Crystal	Case	Functional	Remark	Optical transition level for charge +2 → +1 above EV of 4H-SiC [eV]	E(q = +1, geometry of q = +2) − E(q = +1, relaxed geometry) [eV]	Mass-weighted atomic displacement on charge capture or emission, ΔQ (+2/+1) [amu^½ Å]
C interstitial near the SiO₂/4H-SiC(11̄00) interface	1.0 Å into the amorphous SiO2 from interface 2, bonded to 1 C + 1 O at charge +2, bonded to 1 C + 1 O + 1 Si at charge -2	hybrid DFT (HSE06)	one site in one model; a metastable level; this method missed its lab check	1.97	1.58	2.1